Calculated properties

Compound & Case & Method & Remark & Result \\
\hline
CO adsorbed on α-cristobalite SiO$_{2}$(101) with 4.9 Cl per nm² & intact molecule, surface coverage 0.61 nm^-2 & r2SCAN+rVV10 & - & deformation energy of the substrate 0.01 eV; deformation energy of the adsorbate 0.00 eV; interaction energy of the deformed adsorbate and surface -0.17 eV; dispersion component of the adsorption energy from the nonlocal correlation functional -0.11 eV; adsorption ΔZPE 0.02 eV; maximum harmonic frequency of the adsorbate 2192 1/cm \\
Zr(NMe2)4 adsorbed on hydroxylated bixbyite In2O3(111), with 3.4 bridging OH per nm² & coverage 0.56 per nm², intact & r2SCAN+rVV10 & at best metastable, as a reacted form is lower in r2SCAN+rVV10; a bond of the surface opens & deformation energy of the substrate 1.78 eV; deformation energy of the adsorbate 1.93 eV; interaction energy of the deformed adsorbate and surface -6.01 eV; dispersion component of the adsorption energy from the nonlocal correlation functional -1.02 eV \\
MoF$_{6}$ on hydroxylated wurtzite ZnO(0001) (5.6 bridging OH/nm²) & intact molecule, surface coverage 0.92 nm^-2 & r2SCAN+rVV10 & partly dissociated, with a bond stretched by over 18%; the slab has an unscreened polarization field; a bond of the surface opens & deformation energy of the substrate 4.37 eV; deformation energy of the adsorbate 4.87 eV; interaction energy of the deformed adsorbate and surface -12.44 eV; dispersion component of the adsorption energy from the nonlocal correlation functional -0.39 eV \\
AlMe2(OiPr) adsorbed on bare monoclinic HfO2(001) & intact molecule, surface coverage 0.95 nm^-2 & r2SCAN+rVV10 & the surface is metastable, as it has a lower form; at best metastable, as a reacted form is lower in r2SCAN+rVV10; a bond of the surface opens & deformation energy of the substrate 0.92 eV; deformation energy of the adsorbate 1.42 eV; interaction energy of the deformed adsorbate and surface -6.53 eV; dispersion component of the adsorption energy from the nonlocal correlation functional -0.61 eV \\
Ti(NMe2)4 adsorbed on GaN(0001), with NH2 on three in four of the top Ga atoms and NH3 on the rest & coverage 0.95 per nm², intact & r2SCAN+rVV10 & the slab has an unscreened polarization field & deformation energy of the substrate 0.01 eV; deformation energy of the adsorbate 0.08 eV; interaction energy of the deformed adsorbate and surface -0.78 eV; dispersion component of the adsorption energy from the nonlocal correlation functional -0.56 eV \\
HCOOH adsorbed on bare hexagonal La2O3(0001) & coverage 0.83 per nm², intact & r2SCAN+rVV10 & at best metastable, as a reacted form is lower in r2SCAN+rVV10; a bond of the surface opens & deformation energy of the substrate 2.68 eV; deformation energy of the adsorbate 3.28 eV; interaction energy of the deformed adsorbate and surface -7.07 eV; dispersion component of the adsorption energy from the nonlocal correlation functional -0.26 eV; adsorption ΔZPE 0.04 eV; maximum harmonic frequency of the adsorbate 3816 1/cm \\